formula  symmetry  case  method  remark  result
Ca3Cu4Si2  C2/m  neutral Si interstitial, 27-atom cell, from the pure elements  GGA-PBEsol  -  formation energy -0.05 eV
SrRhGeSi2  I4mm  neutral Rh vacancy, 25-atom cell, from the pure elements  GGA-PBEsol  -  formation energy 3.04 eV
tetragonal TiVC(110) slab  I4₁md, no. 109  6.4 Å thick  r2SCAN meta-GGA  -  work function 4.19 eV
Sc5Co2Au  Fmmm  neutral Co vacancy (site 2 of 2), 32-atom cell, from the pure elements  PET-OMat-S (machine-learned potential)  -  formation energy 1.33 eV
rhombohedral CsClF₆  R3̄, no. 148  -  r2SCAN meta-GGA  -  lattice constant a 7.785 Å; lattice constant c 7.880 Å; density 3.401 g/cm³; mean distance to the nearest neighbour 1.964 Å; shortest distance between two atoms 1.797 Å
monoclinic RuNi₄Al₅(100) slab  C2/m, no. 12  5.9 Å thick  r²SCAN+rVV10  doubtful: it includes the strain energy of another functional's geometry  surface energy 2.36 J/m2
Au3Ag7In2  P3m1  neutral Au interstitial, 48-atom cell  r2SCAN meta-GGA  doubtful: the cell, or its vacuum, may be too small for this result  largest shift of a host atom 1.963 Å
tetragonal YCo₄Sn₂Ge₄(001) slab  I4̄2m, no. 121  12.5 Å thick  HSE06 hybrid DFT  -  work function 4.76 eV